Simulation summary

| Crystal | Space group | System | lab value | Method | Remark | Surface energy [J/m²] |
|---|---|---|---|---|---|---|
| ZnP2O6N2H6(01-11) surface | P-3, No. 147 | - | - | r²SCAN+D4 | - | 0.4 |
| AgMg26Se26At | Cm | (31-1) surface | - | r²SCAN | - | 0.5 |
| Be7C2N2 | P-4m2 | (112) surface | - | r²SCAN | - | 1.8 |
| SrNaSb(10-10) surface | P-62m, No. 189 | - | - | r²SCAN | - | 0.7 |
| titanium dioxide(20-1) surface | C2/m, No. 12 | - | TiO2 (rutile, P42/mnm): mean surface energy 2.2 J/m² (anhydrous surface) | r²SCAN | - | 0.8 |
| Pt2Ho3(210) surface | P4/mbm, No. 127 | - | - | r²SCAN | - | 1.2 |
| Ta3La3N8(001) surface | P2_1/c, No. 14 | - | - | r²SCAN | may be polar | 2.5 |
| Sn6IrMg6La4(321) surface | Im-3m, No. 229 | - | - | r²SCAN | - | 1.0 |